First-principles data

Formula  Space group  System  Theory  Remark  Formation energy [eV]
In<sub>3</sub>P<sub>2</sub>As  P3m1, No. 156  neutral In vacancy defect (Vac<sub>In</sub>) (next to 4 P), 24-atom cell, from the pure elements  revPBE+D3  doubtful: it includes the strain energy of another functional's geometry  3.9
ordered Mg<sub>0.5</sub>Cd<sub>0.5</sub>Te  P3m1, No. 156  neutral Cd vacancy defect (Vac<sub>Cd</sub>), 36-atom cell, from the pure elements  BLYP  doubtful: it includes the strain energy of another functional's geometry  1.8
PbCdTe<sub>2</sub>  -  neutral Te on the Cd site (Te<sub>Cd</sub>) in a sheet, 36-atom cell, from the pure elements  GGA-PBE  -  1.3
CdInGaO<sub>4</sub>  Imma, No. 74  neutral In vacancy defect (Vac<sub>In</sub>), 28-atom cell, from the pure elements  PBE+D3(BJ)  doubtful: it includes the strain energy of another functional's geometry  8.5
NbTi3O8  P2/m  neutral O vacancy (site 2 of 4), 24-atom cell, from the pure elements  MACE-MPA-0 (machine-learned potential)  -  5.1
KLaTi<sub>2</sub>O<sub>6</sub>  P4/mmm, No. 123  neutral O vacancy defect (Vac<sub>O</sub>) (site 2 of 3), 40-atom cell, from the pure elements  optB88-vdW  doubtful: it includes the strain energy of another functional's geometry  6.7
BaSrTi2O6  Imm2  neutral Ti vacancy, 30-atom cell, from the pure elements  r2SCAN meta-GGA  doubtful: it includes the strain energy of another functional's geometry  15.7
Sr2ZrTiO6  I4/m  neutral Sr vacancy, 40-atom cell, from the pure elements  r2SCAN+D3(BJ)  doubtful: it includes the strain energy of another functional's geometry  9.9
Re  P6<sub>3</sub>/mmc, No. 194  neutral vacancy (Vac<sub>Re</sub>) (site 2 of 2), 36-atom cell, from the pure elements  PET-MAD-S 1.6 (machine-learned potential)  -  3.4
As<sub>2</sub>S<sub>3</sub>  C2/m, No. 12  neutral S vacancy defect (Vac<sub>S</sub>) (site 3 of 3), 30-atom cell, As-rich  PBE+D3(BJ)  -  1.1
B<sub>4</sub>AlNSb<sub>4</sub>  Cm, No. 8  neutral Sb vacancy defect (Vac<sub>Sb</sub>) (site 4 of 4), 30-atom cell, from the pure elements  DFT-LDA  doubtful: it includes the strain energy of another functional's geometry  5.0
W<sub>2</sub>MoS<sub>5</sub>Se  -  neutral S vacancy defect (Vac<sub>S</sub>) (site 3 of 5) in a sheet, 27-atom cell, from the pure elements  revPBE  doubtful: it includes the strain energy of another functional's geometry  2.7
KFeSe<sub>2</sub>  C2/c, No. 15  neutral Se vacancy defect (Vac<sub>Se</sub>), 32-atom cell, from the pure elements  GGA-PBE  doubtful: it includes the strain energy of another functional's geometry  1.9
ThCr2Si2-type BaRu<sub>2</sub>As<sub>2</sub>  -  neutral Ru vacancy defect (Vac<sub>Ru</sub>), 25-atom cell, from the pure elements  GGA-PBE  -  1.0
NaAu2  Fd-3m  neutral Na vacancy, 24-atom cell, Na-rich  GGA-PBEsol  doubtful: it includes the strain energy of another functional's geometry  1.8
WMo3S6Se2  P3m1  neutral S-on-Se antisite (next to 3 Mo), 36-atom cell, from the pure elements  PET-OMat-S (machine-learned potential)  doubtful: it includes the strain energy of another functional's geometry  -0.5
TaMoSe<sub>2</sub>Te<sub>2</sub>  P-6m2, No. 187  neutral native Te interstitial (Te<sub>i</sub>), 24-atom cell, from the pure elements  vdW-DF-C09  doubtful: it includes the strain energy of another functional's geometry  3.2
Ga3AlN2P2  P3m1  neutral Ga vacancy (site 1 of 3), 32-atom cell, from the pure elements  GGA-PBE  doubtful: it includes the strain energy of another functional's geometry  1.2
Al  -  neutral interstitial O (O<sub>i</sub>), 27-atom cell, from the pure elements  MACE-MPA-0 (machine-learned potential)  -  -4.0
CuPt-ordered In<sub>0.5</sub>Ga<sub>0.5</sub>As  -  neutral As on the In site (As<sub>In</sub>), 28-atom cell, from the pure elements  WC  doubtful: it includes the strain energy of another functional's geometry  1.5
LuNaSSe  I41md  neutral S-on-Se antisite, 32-atom cell, from the pure elements  PBE+rVV10L  doubtful: it includes the strain energy of another functional's geometry  -0.5
ScAl<sub>5</sub>N<sub>6</sub>  Cm, No. 8  neutral N vacancy defect (Vac<sub>N</sub>) (site 1 of 6), 36-atom cell, from the pure elements  GGA-PBE  doubtful: it includes the strain energy of another functional's geometry  5.3
Rb2Hf2O5  P4/mmm  neutral Rb vacancy (8-fold site), 36-atom cell, from the pure elements  GGA-PBEsol  doubtful: it includes the strain energy of another functional's geometry  3.5
ordered InSe<sub>0.75</sub>S<sub>0.25</sub>  P3m1, No. 156  neutral In on the S site (In<sub>S</sub>), 32-atom cell, from the pure elements  MACE-MPA-0+D3(BJ) (machine-learned potential)  -  2.3
ordered In<sub>2</sub>Te<sub>2.5</sub>S<sub>0.5</sub>  Cm, No. 8  neutral Te vacancy defect (Vac<sub>Te</sub>) (site 3 of 3), 30-atom cell, from the pure elements  r2SCAN+D4  doubtful: it includes the strain energy of another functional's geometry  1.1
ordered Mg<sub>0.5</sub>Zn<sub>0.5</sub>Se  R3m, No. 160  neutral Mg on the Zn site (Mg<sub>Zn</sub>), 28-atom cell, from the pure elements  GGA-PBEsol  -  -1.1
TaMoS<sub>2</sub>Te<sub>2</sub>  P-6m2, No. 187  neutral native Mo interstitial (Mo<sub>i</sub>), 24-atom cell, from the pure elements  DFT-LDA  doubtful: it includes the strain energy of another functional's geometry  1.5
GeSi<sub>2</sub>O<sub>6</sub>  C2, No. 5  neutral Ge vacancy defect (Vac<sub>Ge</sub>), 36-atom cell, from the pure elements  PBE+D3  doubtful: it includes the strain energy of another functional's geometry  12.4
ordered BiSbTe<sub>2.5</sub>Se<sub>0.5</sub>  P1, No. 1  neutral Te vacancy defect (Vac<sub>Te</sub>) (site 3 of 5), 30-atom cell, from the pure elements  GGA-PBE  -  1.4
hexagonal perovskite RbNiCl<sub>3</sub>  -  neutral Rb vacancy defect (Vac<sub>Rb</sub>), 30-atom cell, from the pure elements  GGA-PBEsol  -  3.9
Mn<sub>3</sub>Fe<sub>5</sub>  Im-3m, No. 229  neutral Fe vacancy defect (Vac<sub>Fe</sub>) (next to 8 Fe), 32-atom cell, Fe-rich  GGA-PBEsol  -  2.7
ordered GaAl<sub>0.5</sub>In<sub>0.5</sub>O<sub>3</sub>  R3, No. 146  neutral In on the Ga site (In<sub>Ga</sub>) (site 1 of 2), 40-atom cell, from the pure elements  GGA-PBEsol  -  1.3